When orthorhombic As4 Ba3 Li4 (Immm) is calculated with r²SCAN (remark: without LO-TO splitting), the top zone-centre optical mode is 387 cm-1.
We ran r²SCAN + SOC on AgCuS (Pnma) (remark: The undoped crystal's own electrons and holes change the coefficient by 10 μV/K or more up to 10¹⁸ per cm³ at 600 K and up to 10¹⁹ at 900 K, and the second set's often at heavier doping and lower temperature too. Those values, of which some even have their sign reversed, hang on the gap, and on giving electrons and holes the same relaxation time. r2SCAN usually makes a gap too narrow. HSE06 gives these bands a gap of 1.23 eV) and found that its thermoelectric power of the undoped crystal parallel to the c axis at 300 K is 82 uV/K, its thermoelectric power of the undoped crystal parallel to the c axis at 600 K is 35 uV/K and its thermoelectric power of the undoped crystal parallel to the c axis at 900 K is 50 uV/K.